Bi₂Ti₂SrO (P4/mmm, #123) was studied in r²SCAN, where its volume equals 23.2 Å³/atom. Within r²SCAN, FeSm₂BaS₅ (I4/mcm, #140) is found to have a volume of 22.8 Å³/atom.